DFT results

| formula | symmetry | theory | energy of formation [eV/atom] |
|---|---|---|---|
| LiAlCl4 | P21/c, monoclinic | DFT (r2SCAN) | -1.9 |